DFT results

Task: estimate the HSE06 result for AcNb6Cl18 in R-3.
Answer: calculated minimum direct energy gap 1.43 eV and calculated band-gap energy (incl. SOC) 0.67 eV

Q: What does r2SCAN+rVV10 give for CaPb2S3 in Immm?
A: The formation energy from the elements is -1.26 eV per atom.